Computed values

We ran PBEsol on the (111) facet of Cu2P in Fm-3m, cubic (12.5 Å film) and found that its DOS within ~0.2 eV of EF is 0.442 states/eV per atom.

We ran vdW-DF-cx on the (11-20) facet of AlZn2Ba in R3m, rhombohedral (4.3 Å film) (remark: doubtful) and found that its DOS within ~0.2 eV of EF is 0.968 states/eV per atom.

We ran HSE06 on a (010) film of Cu5Sb (about 8 Å thick) (remark: doubtful) and found that its DOS within ~0.2 eV of EF is 0.156 states/eV per atom.

We ran r²SCAN+SOC on the (10-10) facet of Rh3HfGe2 in P63/mmc, hexagonal (7.3 Å film) and found that its DOS within ~0.2 eV of EF is 0.555 states/eV per atom.

When the (110) surface of AgCu4 in I4/mmm (3.8 Å film) is calculated with HSE06 (remark: doubtful), the DOS within ~0.2 eV of EF is 0.337 states/eV per atom.

We ran r²SCAN+rVV10 on Ni3La2Si2 in C2/m, monoclinic and found that its DOS within ~0.2 eV of EF is 0.675 states/eV per atom.

We ran r²SCAN+rVV10 on the (110) facet of Al4Ni3Rh in P4/mmm, tetragonal (4.1 Å film) (remark: doubtful) and found that its DOS within ~0.2 eV of EF is 0.674 states/eV per atom.

When D022 VAl3 in I4/mmm is calculated with PBEsol, the DOS within ~0.2 eV of EF is 0.248 states/eV per atom and the ⟨vF⟩ is 2.043 10⁵ m/s.

When a slab cut parallel to the (10-10) plane of AgHf6Sb2 (about 13 Å thick (on the ordered crystal's own axes), with Ti for the outermost Hf) is calculated with r2SCAN, the DOS within ~0.2 eV of EF is 0.665 states/eV per atom, the degree of spin polarisation around EF is 4.75 % and the largest atomic spin magnetic moment is 1.415 μB.

When the (110) facet of Al2NiRh in Fm-3m, cubic (4.1 Å film) is calculated with HSE03+SOC, the DOS within ~0.2 eV of EF is 0.500 states/eV per atom.

We ran PBEsol on the (11-20) facet of Ni3PtFe4 in R3m, rhombohedral (3.8 Å film) and found that its DOS within ~0.2 eV of EF is 1.223 states/eV per atom.

When the (101) facet of Zn2La3 in I4/mmm, tetragonal (7.3 Å film) is calculated with r2SCAN, the DOS within ~0.2 eV of EF is 0.942 states/eV per atom.

When the (010) facet of NiCuMg2Ge2 in Ibam, orthorhombic (12.3 Å film) is calculated with PBEsol, the DOS within ~0.2 eV of EF is 0.541 states/eV per atom.

When an ultrathin sheet of NbZr2Te6 in C2/m, monoclinic (1 layer) is calculated with LDA, the DOS within ~0.2 eV of EF is 0.550 states/eV per atom.

When the (001) facet of MgSrGe3 in Cmcm, orthorhombic (4.0 Å film) is calculated with r2SCAN (remark: doubtful), the DOS within ~0.2 eV of EF is 0.366 states/eV per atom.

When the (11-20) facet of Ni3Ru5 in P-6m2, hexagonal (5.3 Å film) is calculated with r2SCAN, the DOS within ~0.2 eV of EF is 1.588 states/eV per atom.

When the (100) surface of BaZrIr in P4/nmm (14.0 Å film) is calculated with LDA, the DOS within ~0.2 eV of EF is 1.116 states/eV per atom.

When the (110) surface of Zr5MoRh4 in P4/mmm (4.7 Å film) is calculated with vdW-DF2 (remark: doubtful), the DOS within ~0.2 eV of EF is 0.934 states/eV per atom.

When Np (neptunium) in P4/nmm, tetragonal is calculated with r2SCAN, the DOS within ~0.2 eV of EF is 1.837 states/eV per atom.

When Ba2Ca7 in P-31m is calculated with HSE06, the DOS within ~0.2 eV of EF is 0.994 states/eV per atom.

When the (010) surface of Ca2GaAl2 in C2/m (8.9 Å film) is calculated with BEEF-vdW, the DOS within ~0.2 eV of EF is 0.631 states/eV per atom.

We ran r2SCAN on the (001) facet of PtZrSi2 in Cmcm, orthorhombic (7.8 Å film) and found that its DOS within ~0.2 eV of EF is 0.506 states/eV per atom.

When the (11-20) facet of HfScN in P3m1, trigonal (8.0 Å film) is calculated with rMS-RPBEl, the DOS within ~0.2 eV of EF is 0.793 states/eV per atom.

We ran vdW-DF2 on B20 PtAl in P213 and found that its DOS within ~0.2 eV of EF is 0.230 states/eV per atom.

When the (100) facet of GaCuPd in I4mm, tetragonal (6.2 Å film) is calculated with WC, the DOS within ~0.2 eV of EF is 0.477 states/eV per atom.

When a slab cut parallel to the (0001) plane of Ru3Nb (about 9 Å thick, with Pt for the outermost Ru) is calculated with HSE06 (remark: doubtful), the DOS within ~0.2 eV of EF is 0.522 states/eV per atom.

When Mo3Nb2Ti in Cmm2, orthorhombic is calculated with LDA, the DOS within ~0.2 eV of EF is 1.018 states/eV per atom.

When Rh4Cr3 in C2/m, monoclinic is calculated with r2SCAN, the DOS within ~0.2 eV of EF is 1.087 states/eV per atom.

When the (001) facet of Cu6PdPt5 in P2/m, monoclinic (13.0 Å film) is calculated with PBEsol, the DOS within ~0.2 eV of EF is 0.971 states/eV per atom.

When the (10-10) facet of D019 Ir3W in P63/mmc, hexagonal (4.8 Å film) is calculated with LDA (remark: doubtful), the DOS within ~0.2 eV of EF is 1.070 states/eV per atom.

When BaCd in Pm-3m is calculated with r2SCAN, the DOS within ~0.2 eV of EF is 0.730 states/eV per atom and the ⟨vF⟩ is 6.272 10⁵ m/s.

When the (110) facet of Ni5FeMn4 in C2/m, monoclinic (7.7 Å film) is calculated with HSEsol, the DOS within ~0.2 eV of EF is 0.168 states/eV per atom, the degree of spin polarisation around EF is 41.13 % and the largest atomic spin magnetic moment is 4.196 μB.